First-principles data

According to mBEEF, MgYPd5P2 (P4/mmm) has a formation enthalpy of -0.9 eV per atom.

At the r²SCAN level, Zr3VNi8Ga4 (Pm-3m) shows a formation enthalpy of -0.5 eV per atom.

At the GGA-PBEsol level, InScO3 (P63/mmc) shows a formation enthalpy of -2.6 eV per atom.

At the rVV10 level, BaBi2F12 (P-1) shows a formation enthalpy of -2.4 eV per atom.

According to r²SCAN, ScTaO4 (Pmn21) has a formation enthalpy of -3.3 eV per atom.

At the rSCAN level, CsRbH2Br4 (I422) (remark: doubtful: it includes the strain energy of another functional's geometry) shows a formation enthalpy of -1.3 eV per atom.

At the HSE level, SrPdTe (I41md) shows a formation enthalpy of -1.4 eV per atom.

According to GGA-PBEsol, ordered Mg0.75Hg0.25Te (P-43m) has a formation enthalpy of -0.6 eV per atom.

At the HSE level, Al3GaSe4TeS (Pm) shows a formation enthalpy of -0.9 eV per atom.

At the HSE level, Cu3Ag3O2 (P1) shows a formation enthalpy of -0.1 eV per atom.

At the r²SCAN level, Fe5B2Ge (I4/mcm) shows a formation enthalpy of -0.2 eV per atom.

At the GAM level, Li2Pb2S3 (C2/m) shows a formation enthalpy of -0.7 eV per atom.

At the PET-MAD-S 1.6+D3(BJ) (machine-learned potential) level, Zr2TiS6 (C2/m) shows a formation enthalpy of -1.8 eV per atom.

Experiment gives HgTe (F-43m) a formation enthalpy of -7.6 kcal/mol (298 K). At the WC level, mercury telluride (HgTe) (P42/mnm) (remark: doubtful: it includes the strain energy of another functional's geometry) shows a formation enthalpy of -0.1 eV per atom.

At the PBEsol+D3(BJ) level, Ga2PSb (Pmn21) shows a formation enthalpy of -0.2 eV per atom.

According to r²SCAN, Ba2SrReO6 (I4/m) has a formation enthalpy of -2.7 eV per atom.

At the DFT-LDA level, Au2SbF8 (C2/m) (remark: doubtful: it includes the strain energy of another functional's geometry) shows a formation enthalpy of -1.5 eV per atom.

At the rSCAN level, Zr2Pt2SiGe (Pmn21) (remark: doubtful: it includes the strain energy of another functional's geometry) shows a formation enthalpy of -1.1 eV per atom.

According to MACE-MPA-0 (machine-learned potential), AgCo4MnTe8 (F-43m) has a formation enthalpy of -0.2 eV per atom.

At the optB88-vdW level, W3SeS (Cmcm) (remark: doubtful: it includes the strain energy of another functional's geometry) shows a formation enthalpy of 0.0 eV per atom.

According to DFT-LDA, Ga4Se3S (Cm) has a formation enthalpy of -0.6 eV per atom.

According to MACE-MPA-0 (machine-learned potential), Hf2TiGe2 (C2/m) has a formation enthalpy of -0.6 eV per atom.

Experimentally, Nb2O5 (phase not stated) has a formation enthalpy of -1905.8 kJ/mol. According to r2SCAN+D3(BJ), niobium(V) oxide (Nb2O5) (P21/m) has a formation enthalpy of -2.9 eV per atom.

According to SevenNet-0 (machine-learned potential), Sc3Co2Pd (P4/mmm) has a formation enthalpy of -0.6 eV per atom.

Experiment gives SiS2 (Ibam) a formation enthalpy of -250.6 kJ/mol, or -0.8658 eV/atom (298 K). At the AM05 level, tetragonal silicon disulfide (I-42d) (remark: doubtful: it includes the strain energy of another functional's geometry) shows a formation enthalpy of -0.6 eV per atom.

At the MS-B86bl level, BaIrSnGe (P4/nmm) (remark: doubtful: it includes the strain energy of another functional's geometry) shows a formation enthalpy of -0.5 eV per atom.

At the optB88-vdW level, Ba3SrPBr5 (Imm2) (remark: doubtful: it includes the strain energy of another functional's geometry) shows a formation enthalpy of -2.4 eV per atom.

At the MACE-MPA-0 (machine-learned potential) level, Na2PtSe2 (Cmc21) shows a formation enthalpy of -0.8 eV per atom.

At the PET-MAD-S 1.6 (machine-learned potential) level, silicon monotelluride (SiTe) (P-3m1) (remark: doubtful: it includes the strain energy of another functional's geometry) shows a formation enthalpy of 0.0 eV per atom.

According to BLYP, Hf3CoNi2Al3 (P-62m) has a formation enthalpy of -0.6 eV per atom.

According to GGA-PBEsol, InPd2SnBi (C2/m) has a formation enthalpy of -0.4 eV per atom.

At the HSE level, ZrHf2S (Cmcm) shows a formation enthalpy of -0.8 eV per atom.